{"compound": "spinel CdGa2O4", "space_group": "Fd-3m", "system": "neutral Ga vacancy, 28-atom cell, from the pure elements", "method": "PBEsol", "formation energy [eV]": 9.05}
{"compound": "N₂NbZr", "space_group": "#187", "method": "PBE", "remark": "doubtful: it includes the strain energy of another functional's geometry", "formation energy [eV/atom]": -1.59}
{"compound": "(110)-oriented AlSb surface", "space_group": "#216", "system": "d_slab = 6.5 Å", "method": "PET-OMat-S (machine-learned potential)", "surface energy [J/m2]": 0.55}
{"compound": "CoFeNi", "space_group": "#156", "method": "SevenNet-0 (machine-learned potential)", "volume [Å³/atom]": 10.6}
{"compound": "GaIn₂Se₃", "space_group": "#1", "method": "PET-MAD-S 1.6+D3(BJ) (machine-learned potential)", "bulk modulus [GPa]": 31}
{"compound": "CrMo₂N₆W₃", "space_group": "#146", "method": "PET-OMat-S (machine-learned potential)", "formation energy [eV/atom]": -0.39}
{"compound": "RuCo2AgAl4", "space_group": "R-3m", "system": "Au substituting for Co, 1 in 8", "method": "PBEsol", "lattice constant a [Å]": 4.194, "lattice constant c [Å]": 20.73, "mean distance from the doped site to its 14 nearest neighbours [Å]": 2.802, "change in volume per atom [%]": 2.047}
{"compound": "A15 SnV₃", "method": "PBE", "lattice constant a [Å]": 4.963, "measured": "a = 4.94 Å (cubic)"}
{"compound": "CoPtNi", "space_group": "P3m1", "system": "Cu substituting for Ni, 25% Cu", "method": "PBE", "density of states within about 0.4 eV of the Fermi level [states/eV per atom]": 1.099, "spin polarisation near the Fermi level [%]": -67.25, "net spin moment of the cell [μB]": 10.19, "largest spin moment on one atom [μB]": 1.835}
{"compound": "willemite-II Si3N4", "space_group": "I-43d", "system": "C substituting for N, 1 in 16", "method": "LDA", "remark": "doubtful: it includes the strain energy of another functional's geometry", "substitution energy [eV]": 4.28}
{"compound": "HfNi₃Sn₃Zr₂", "space_group": "#44", "method": "r2SCAN+rVV10", "remark": "doubtful: it includes the strain energy of another functional's geometry", "formation energy [eV/atom]": -0.75}
{"compound": "(112̄0)-oriented ordered InP₀.₅As₀.₅ surface", "space_group": "#160", "system": "d_slab = 10.7 Å", "method": "PBEsol+D3", "remark": "doubtful: it includes the strain energy of another functional's geometry", "surface energy [J/m2]": 0.74}
{"compound": "ordered In₀.₅Al₀.₅P₀.₇₅As₀.₂₅", "space_group": "#6", "system": "neutral aluminum-site vacancy (next to 1 As and 3 P), 32-atom supercell", "method": "PBEsol", "remark": "doubtful: the moment doesn't fit the electron count, so bands are partly filled on this k-mesh", "net spin moment of the cell [μB]": 0.613, "largest spin moment on one atom [μB]": 0.040}
{"compound": "O₈SiTiZr₂", "space_group": "#12", "method": "MACE-MPA-0 (machine-learned potential)", "bulk modulus [GPa]": 212}
{"compound": "(0001)-oriented Ti surface", "space_group": "#191", "system": "d_slab = 12.1 Å", "method": "MEAM (force field)", "surface energy [J/m2]": 1.86, "measured": "Ti (P63/mmc): mean surface energy = 1.7 J/m²"}
{"compound": "rock-salt ZrN", "space_group": "Fm-3m", "system": "(001) surface, 9.2 Å film", "method": "SevenNet-0 (machine-learned potential)", "surface energy [J/m2]": 1.01}